Calculated properties

[r2SCAN meta-GGA] C-type yttrium(III) oxide, v_{O}-Hᵢ pair, charge +1 (remark: such values missed their lab check, which had only other elements; the H fills the vacancy): initial-state Y 3d core-level shift ΔE_B with respect to the perfect crystal for the atom at 2.3 Å from the defect centre = 0.47 eV, yttrium 3d initial-state chemical shift in binding energy, referenced to the perfect lattice and averaged over the 2 atoms in the lower-valued of 2 distinct sets lying 2.4 Å from the centre of the defect = 0.42 eV, initial-state chemical shift of the yttrium 3d binding energy, referenced to the perfect lattice, for the atom with the higher value of 2 distinct kinds lying 2.4 Å from the centre of the defect = 0.48 eV